DFT results

ordered GaP₀.₂₅As₀.₇₅ (space group Pc), +1% biaxial strain in the (010) plane by GFN1-xTB (tight binding) => volume 23.9 Å³ per atom
NiAl₂ (space group P3̄m1) by DFT-PBE => formation energy -0.31 eV per atom